DFT results

* rock-salt MgS: r²SCAN mean on site force constant (Mg) 78 N/m, mean on site force constant (S) 109 N/m
* YPd (Cmcm): r²SCAN mean on site force constant (Y) 90 N/m, mean on site force constant (Pd) 68 N/m